Computed values

With HSE06 hybrid DFT, we obtain for Rh2MoTi3 (P4/mmm) (remark: doubtful: it includes the strain energy of another functional's geometry) a formation energy of -0.7 eV per atom. With HSE06 hybrid DFT, we obtain for TlNaO2 (I41/amd) a formation energy of -1.0 eV per atom. Calculations on Zn2MgS3 (Imm2) with SevenNet-l3i5 (machine-learned potential) yield a formation energy of -1.0 eV per atom. With optB88-vdW, we obtain for TiHf2Se4Te2 (Cm) (remark: doubtful: it includes the strain energy of another functional's geometry) a formation energy of -1.1 eV per atom. Calculations on V2Nb2C3 (C2/m) with r2SCAN+SOC (remark: doubtful: it includes the strain energy of another functional's geometry) yield a formation energy of -0.7 eV per atom. With HSE06 hybrid DFT, we obtain for Sn2AuSb (R3m) (remark: doubtful: it includes the strain energy of another functional's geometry) a formation energy of 0.0 eV per atom. Calculations on PdPtGe (P4/nmm) with r2SCAN+SOC yield a formation energy of -0.4 eV per atom. With r2SCAN meta-GGA, we obtain for Ca3PBrCl2 (P4/mmm) a formation energy of -2.2 eV per atom. Calculations on Co5PtNi2 (Cm) with HSE06 hybrid DFT (remark: doubtful: it includes the strain energy of another functional's geometry) yield a formation energy of -0.2 eV per atom. Calculations on SrV2O6 (C2/c) with HSE06 hybrid DFT (remark: doubtful: it includes the strain energy of another functional's geometry) yield a formation energy of -2.7 eV per atom. Calculations on Co2RhSc3Ge3 (Amm2) with r2SCAN+rVV10 yield a formation energy of -0.8 eV per atom. Calculations on MoKCs2Cl6 (Fm-3m) with DFT-LDA (remark: doubtful: it includes the strain energy of another functional's geometry) yield a formation energy of -1.7 eV per atom. With HSE06 hybrid DFT, we obtain for CaPdBi (F-43m) (remark: doubtful: it includes the strain energy of another functional's geometry) a formation energy of -0.8 eV per atom. Calculations on AuSnBi (R3) with HSE06 hybrid DFT (remark: doubtful: it includes the strain energy of another functional's geometry) yield a formation energy of 0.0 eV per atom. Calculations on Al5AuRu4 (P4/mmm) with MS-B86bl (remark: doubtful: it includes the strain energy of another functional's geometry) yield a formation energy of -0.7 eV per atom. Calculations on Ni12PtSb3 (P4/mmm) with HSE06 hybrid DFT yield a formation energy of -0.1 eV per atom.